HSE gives a neutral V_{Cr} center in ZrCrB (space group P4/nmm, No. 129) (24-atom cell) a density of electronic states g(E) within roughly 0.4 eV on either side of the Fermi level of 0.575 states/eV per atom.
WC predicts that a neutral V_{Cu} center (next to 2 P and 2 Si) in Ca₂Cu₄Si₃P (space group P4mm, No. 99) (30-atom cell) has a density of electronic states g(E) within roughly 0.4 eV on either side of the Fermi level of 0.283 states/eV per atom.
r²SCAN predicts that a neutral V_{Ag} center (site 1 of 2) in Au₁₂Ag₃Zn (space group P4/mmm, No. 123) (32-atom cell) has a density of electronic states g(E) within roughly 0.4 eV on either side of the Fermi level of 0.275 states/eV per atom.
HISS gives Sc₆Zn₅Si (space group Cmmm, No. 65) a density of electronic states g(E) within roughly 0.4 eV on either side of the Fermi level of 0.444 states/eV per atom.
GGA-PBEsol gives a Ta_{Zr} center in Zr₂IrNi₃Si₄ (space group P4̄m2, No. 115) (1 in 8) a density of electronic states g(E) within roughly 0.4 eV on either side of the Fermi level of 0.398 states/eV per atom.
GGA-PBEsol predicts that ZrTiN (space group Pmn2₁, No. 31) has a density of electronic states g(E) within roughly 0.4 eV on either side of the Fermi level of 0.550 states/eV per atom.
r²SCAN predicts that a neutral V_{Nb} center (site 2 of 3) in TiNb₅Mo₆ (space group Immm, No. 71) (24-atom cell) has a density of electronic states g(E) within roughly 0.4 eV on either side of the Fermi level of 0.929 states/eV per atom.
HSE gives Ca₂PdAu (space group P4/mmm, No. 123) a density of electronic states g(E) within roughly 0.4 eV on either side of the Fermi level of 0.367 states/eV per atom.
r²SCAN gives an Y_{Pd} center in MoSi2-type Ti₂Pd (1 in 9) a density of electronic states g(E) within roughly 0.4 eV on either side of the Fermi level of 0.887 states/eV per atom.
r²SCAN gives an Al_{As} center in Ti₃Mn₃SiAs₂ (space group P6̄2m, No. 189) (1 in 6) (remark: doubtful) a density of electronic states g(E) within roughly 0.4 eV on either side of the Fermi level of 0.520 states/eV per atom, a spin polarization near the Fermi level of -9.78 %, a cell spin magnetic moment of 23.43 μ_B and a largest local magnetic moment (spin contribution) of 3.347 μ_B.
GGA-PBEsol predicts that Ag substituting for Pt (site 1 of 5) in NbPt12Zn3 (space group P4/mmm) (1 in 24) has a density of electronic states g(E) within roughly 0.4 eV on either side of the Fermi level of 0.632 states/eV per atom.
GGA-PBEsol gives Co4PtNiAl2 (space group C2/m) a density of electronic states g(E) within roughly 0.4 eV on either side of the Fermi level of 1.110 states/eV per atom, a spin polarization near the Fermi level of -52.97 % and a largest local magnetic moment (spin contribution) of 1.353 μ_B.
TASK gives a neutral V_{Nb} center (next to 8 Nb) in TiTa₂Nb₅ (space group I4/mmm, No. 139) (32-atom cell) a density of electronic states g(E) within roughly 0.4 eV on either side of the Fermi level of 1.343 states/eV per atom.
vdW-DF3-opt1 predicts that a Cu_{Mg} center in MgZrIn₆ (space group P4/mmm, No. 123) (1 in 4) has a density of electronic states g(E) within roughly 0.4 eV on either side of the Fermi level of 0.481 states/eV per atom.
mBEEF gives Ca2Fe3RuSi2P2 (space group C2) a density of electronic states g(E) within roughly 0.4 eV on either side of the Fermi level of 0.625 states/eV per atom.
EV93 predicts that a neutral Ba interstitial in BaRhPd2Ga4 (space group R-3m) (32-atom cell) has a density of electronic states g(E) within roughly 0.4 eV on either side of the Fermi level of 0.413 states/eV per atom.
vdW-DF2 gives Zr₄C₂SO (space group C2/m, No. 12) a density of electronic states g(E) within roughly 0.4 eV on either side of the Fermi level of 0.312 states/eV per atom.
optPBE-vdW predicts that Cu₄Al₇NiO₁₆ (space group P2/m, No. 10) (far pair) has a density of electronic states g(E) within roughly 0.4 eV on either side of the Fermi level of 0.483 states/eV per atom, a spin polarization near the Fermi level of -61.11 %, a cell spin magnetic moment of 5.997 μ_B and a largest local magnetic moment (spin contribution) of 0.561 μ_B.
vdW-DF2 predicts that TiMo₂TaS₈ (space group P6̄m2, No. 187) has a density of electronic states g(E) within roughly 0.4 eV on either side of the Fermi level of 0.342 states/eV per atom.
r2SCAN+SOC predicts that a neutral V_{Zn} center (site 1 of 3) in La₂RhAu₃Zn₄ (space group P4̄m2, No. 115) (30-atom cell) has a density of electronic states g(E) within roughly 0.4 eV on either side of the Fermi level of 0.567 states/eV per atom.
r²SCAN gives a B_{C} center in Sr₂IrAuC (space group P4/mmm, No. 123) (1 in 6) a density of electronic states g(E) within roughly 0.4 eV on either side of the Fermi level of 0.356 states/eV per atom.
HSE gives CaCoGa₄ (space group Pmma, No. 51) a density of electronic states g(E) within roughly 0.4 eV on either side of the Fermi level of 0.228 states/eV per atom.
GGA-PBEsol predicts that a neutral Mo_{Hf} center (site 3 of 3) in Hf₃MoC₂Si₂ (space group P3m1, No. 156) (32-atom cell) has a density of electronic states g(E) within roughly 0.4 eV on either side of the Fermi level of 0.346 states/eV per atom.
OFR2 gives a neutral Si vacancy in BaAu2GaSi (space group P4/nmm) (30-atom cell) a density of electronic states g(E) within roughly 0.4 eV on either side of the Fermi level of 0.445 states/eV per atom.